DFT results

Calculations on Rh_{i} in MoC [P-6m2] with optB86b-vdW on r2SCAN geometries (remark: not checked against measurements; it pushes an atom of C off its site) yield a Rh defect formation energy (reference: elemental bulk Rh) of 8.86 eV. With RPBE on rescaled r2SCAN geometries, we obtain for He bound to the Ir vacancy in IrSi [Pnma] (He adjacent to 6 Si and 4 Ir, E_f(vacancy) included, reference states: He gas for the solute, pure Ir for the removed atom) (remark: not checked against measurements) a solution energy E_sol excluding zero-point energy of 3.31 eV and a solution energy E_sol with r²SCAN ZPE of 3.41 eV. Calculations on Mo_{Si} in Ti3SiC2 [P6_3/mmc] with r2SCAN (remark: not checked against measurements) yield a dissolution energy of Mo with elemental bulk Mo and Si as reference states of 1.61 eV. Calculations on Y_{Si} in Mo3Si [Pm-3n] with RPBE on r2SCAN geometries (remark: not checked against measurements) yield a dissolution energy of Y with elemental bulk Y and Si as reference states of 4.28 eV. With HSE06 on r2SCAN geometries, we obtain for an extra Ni atom in amorphous Zr2Al2O7 (charge 0, mean over cells' lowest sites) (remark: not checked against measurements; a learned potential made the glass; charge or spin leaves the guest in some cells; an electronic state is unsure) an incorporation energy relative to an isolated Ni atom of -1.46 eV. Calculations on Bi on Ta's site in TaN [P-62m] (the lowest of the inequivalent sites) with r2SCAN (remark: not checked against measurements; may not be converged with the cell's size) yield a dissolution energy of Bi with elemental bulk Bi and Ta as reference states of 5.55 eV. Calculations on Ir_{Al} in Al3Ru2 [I4/mmm] (most stable of the symmetry-inequivalent sites) with optB86b-vdW on r2SCAN geometries (remark: not checked against measurements) yield a dissolution energy of Ir with elemental bulk Ir and Al as reference states of 1.92 eV. Calculations on ruthenium interstitial in amorphous Ge2As3Se5 (q = +1, midgap Fermi level, mean over the most stable site in each supercell) with r2SCAN (remark: not checked against measurements; a learned potential made the glass; the guest binds to a flaw of the glass in some cells; the glass settled further in some cells) yield a solution energy with respect to elemental bulk Ru of 0.38 eV and an incorporation energy relative to an isolated Ru atom of -5.89 eV. Calculations on one Ne atom in non-crystalline ZrSiO4 (most stable location in one simulation box, center-to-nearest-atom distance in undisturbed glass: 2.48 Å, shortest contact: Ne···O 2.60 Å) with PBE0-D3(BJ) on r2SCAN+rVV10 geometries (remark: not checked against measurements; a learned potential made the glass) yield a solution energy E_sol (gas-phase reference, negative = bound) of 0.08 eV. Calculations on I bound to the O vacancy in IrO2 [P4_2/mnm] (4 Ir and 6 O around the I atom, energy to form the vacancy counted, I2 gas as the I source, removed O placed in a pure O reservoir) with r2SCAN+rVV10 on rescaled r2SCAN geometries (remark: not checked against measurements) yield a solution energy E_sol excluding zero-point energy of 7.37 eV and a solution energy E_sol with r²SCAN ZPE of 7.41 eV. With r2SCAN+rVV10, we obtain for one He atom in non-crystalline MgSiO3 (most stable location in one simulation box, center-to-nearest-atom distance in undisturbed glass: 2.37 Å, shortest contact: He···O 2.48 Å) (remark: not checked against measurements; a learned potential made the glass) a solution energy E_sol (gas-phase reference, negative = bound) of 0.09 eV and a zero-point correction to the dissolution energy of 0.04 eV. Calculations on Os_{i} in MoP [P-6m2] with PBEsol on r2SCAN geometries (remark: not checked against measurements) yield an Os defect formation energy (reference: elemental bulk Os) of 6.81 eV. With r2SCAN on r2SCAN+rVV10 geometries, we obtain for one Ne atom in amorphous MgAl2O4 (at one cell's lowest site, centred 2.46 Å from the nearest atom of the undisturbed glass, closest contact Ne to Al 2.51 Å) (remark: not checked against measurements; a learned potential made the glass) a solution energy E_sol (gas-phase reference, negative = bound) of 0.52 eV. With DD-PBE0 on r2SCAN geometries, we obtain for an extra Mo atom in amorphous Ge2As3Se5 (charge +4, Fermi level at mid-gap, mean over cells' lowest sites) (remark: not checked against measurements; a learned potential made the glass; charge or spin leaves the guest in some cells; an electronic state is unsure; the guest binds to a flaw of the glass in some cells) an incorporation energy relative to an isolated Mo atom of -2.36 eV. With PBEsol on r2SCAN geometries, we obtain for palladium interstitial in amorphous Ni50Zr50 (largest-void insertion with ionic relaxation, mean of the per-site values) (remark: not checked against measurements; a learned potential made the glass) a solution energy with respect to elemental bulk Pd of -0.79 eV and a solution energy at the saddle point of the lowest-barrier hop, relative to bulk Pd of 0.16 eV. With rev-vdW-DF2 on r2SCAN+rVV10 geometries, we obtain for one CH4 molecule in non-crystalline GeSe2 (most stable location in one simulation box, center-to-nearest-atom distance in undisturbed glass: 3.45 Å, shortest contact: H···Se 2.98 Å) (remark: not checked against measurements; a learned potential made the glass) a solution energy E_sol (gas-phase reference, negative = bound) of -0.30 eV. With r2SCAN on r2SCAN+rVV10 geometries, we obtain for one H2O molecule in amorphous Na2Si2O5 (at one cell's lowest site, centred 1.88 Å from the nearest atom of the undisturbed glass, closest contact H to O 1.55 Å) (remark: not checked against measurements; a learned potential made the glass; bonds of the glass change; for the intact gas, which may also react with the glass) a solution energy E_sol (gas-phase reference, negative = bound) of -1.14 eV. With optB86b-vdW on r2SCAN geometries, we obtain for Ag_{i} in TiSi2 [Cmcm] (remark: not checked against measurements) an Ag defect formation energy (reference: elemental bulk Ag) of 4.53 eV. Calculations on Cl trapped at a vacancy of Pd in Pd2Si [P-62m] (the lowest of the inequivalent Pd sites, Cl next to 6 Pd and 5 Si, host Si displaced off the lattice sites, including the vacancy's formation, Cl taken from Cl2 gas, removed Pd referred to the pure element) with r2SCAN (remark: not checked against measurements) yield a solution energy E_sol excluding zero-point energy of 2.38 eV and a ZPE-corrected solution energy of 2.39 eV. With DD-PBE0 on r2SCAN geometries, we obtain for an extra Co atom in amorphous GeSe (charge +1, Fermi level at mid-gap, mean over cells' lowest sites) (remark: not checked against measurements; a learned potential made the glass; charge or spin leaves the guest in some cells) an incorporation energy relative to an isolated Co atom of -4.25 eV. Calculations on Au_{Ru} in RuSi [Pm-3m] (Δμ_i ≤ 0 and vacancy E_f ≥ 0 as the only bounds on the rich limits, no limits from other compounds) with RPBE on r2SCAN geometries (remark: not checked against measurements; may not be converged with the cell's size) yield a solution energy of Au under Ru-rich conditions, relative to bulk Au of 2.76 eV and a solution energy of Au under Si-rich conditions, relative to bulk Au of 2.29 eV. Calculations on B bound to the Al vacancy in Al2Pt [Fm-3m] (3 Pt and 3 Al around B, counting Al vacancy formation relative to pure Al, B supplied by B2H6 with loss of H2) with PBEsol on rescaled r2SCAN geometries (remark: not checked against measurements) yield a solution energy E_sol excluding zero-point energy of 2.79 eV and a solution energy E_sol with r²SCAN ZPE of 2.41 eV. Calculations on Li on Zr's site in ZrB2 [P6/mmm] (rich limits set by the pure elements or spontaneous vacancies, ignoring other compounds) with RPBE on r2SCAN geometries (remark: not checked against measurements; may not be converged with the cell's size) yield a solution energy of Li under Zr-rich conditions, relative to bulk Li of 2.90 eV and a solution energy of Li under B-rich conditions, relative to bulk Li of -0.09 eV. With DD-PBE0 on r2SCAN geometries, we obtain for an interstitial Fe in organosilicate glass (SiCOH) with CH2 making up a quarter of the inter-silicon bridges (q = +1, midgap Fermi level, mean over the most stable site in each supercell) (remark: not checked against measurements; the glass is a bond-switching model) an incorporation energy relative to an isolated Fe atom of -0.84 eV. With HSE06 on r2SCAN geometries, we obtain for an added Pb atom in a-SiN:H (H content 20 at.%) (q = +1, midgap Fermi level, mean over the most stable site in each supercell) (remark: not checked against measurements; the glass is a bond-switching model; the guest binds to a flaw of the glass in some cells) an incorporation energy relative to an isolated Pb atom of -0.56 eV. With RPBE on r2SCAN geometries, we obtain for Mo_{Zr} in ZrC [Fm-3m] (remark: not checked against measurements) a dissolution energy of Mo with elemental bulk Mo and Zr as reference states of 1.92 eV. Calculations on N bound to the Ni vacancy in NiSi2 [Fm-3m] (relative to the defect-free crystal, N adjacent to 3 Si, NH3 as N source and H2 as by-product, pure Ni as reservoir for the removed Ni) with r2SCAN (remark: not checked against measurements) yield a solution energy E_sol excluding zero-point energy of 3.81 eV and a ZPE-corrected solution energy of 3.40 eV. Calculations on zinc interstitial in amorphous MgSiO3 (q = +2, midgap Fermi level, mean over the most stable site in each supercell) with DD-PBE0 on r2SCAN geometries (remark: not checked against measurements; a learned potential made the glass) yield an incorporation energy relative to an isolated Zn atom of -2.60 eV. With PBEsol on r2SCAN geometries, we obtain for Ni on Si's site in RhSi [Pnma] (remark: not checked against measurements) a dissolution energy of Ni with elemental bulk Ni and Si as reference states of 2.90 eV. Calculations on N bound to the Si vacancy in Ti5Si3 [P6_3/mcm] (N adjacent to 4 Ti, relative to the defect-free crystal and gas-phase N2, pure Si as reservoir for the removed Si) with RPBE on rescaled r2SCAN geometries (remark: not checked against measurements; a site further from the vacancy may bind it more) yield a solution energy E_sol excluding zero-point energy of 1.53 eV and a solution energy E_sol with r²SCAN ZPE of 1.51 eV. With PBEsol on r2SCAN geometries, we obtain for an extra magnesium atom in a borosilicate glass with four B to 15 Si atoms (q = +2, midgap Fermi level, mean over the most stable site in each supercell) (remark: not checked against measurements; the glass is a bond-switching model) a solution energy with respect to elemental bulk Mg of 0.30 eV and an incorporation energy relative to an isolated Mg atom of -1.42 eV. With r2SCAN, we obtain for Bi_{Si} in ZrSi2 [Cmcm] (most stable of the symmetry-inequivalent sites) (remark: not checked against measurements) a dissolution energy of Bi with elemental bulk Bi and Si as reference states of 1.84 eV.